Task: estimate the one-shot HSE06 on r2SCAN+rVV10 orbitals and geometries result for an unsupported 8-cation-layer ZrO2 (112) slab cleaved from the tetragonal P42/nmc phase (indexed with a = 3.6 Å, b = 3.6 Å, c = 5.2 Å, 3 × (O → NH) per 37 Å² on each surface) (remark: not checked against measurements; the bare film is only metastable).
Answer: ΔE per O → NH substitution vs. the bare slab (NH3 in, H2O out, negative if favorable) 0.856 eV

Task: estimate the r2SCAN on r2SCAN+rVV10 geometries result for a free-standing (001) film of 6 cation layers cut from polar orthorhombic (Pca21) Hf0.5Zr0.5O2 (polar axis c, Hf and Zr in alternate planes, with 1 × (OH⁻ added on the positive face and H⁺ added on the negative face) per 26 Å² cell) (remark: not checked against measurements; rough, as the bare film leaves this phase).
Answer: reaction energy relative to the bare film per pair of charges added to the surfaces, with uptake of H2O (negative if favorable) -0.638 eV

Task: estimate the one-shot HSE06 on r2SCAN+rVV10 orbitals and geometries result for a Pca2_1 HfO2 (100) slab in vacuum (6 cation layers) (polarization along c, NH substituted for O on both surfaces, 1 per surface per 25 Å² cell) (remark: not checked against measurements; the bare film is only metastable).
Answer: ΔE per O → NH substitution vs. the bare slab (NH3 in, H2O out, negative if favorable) 0.984 eV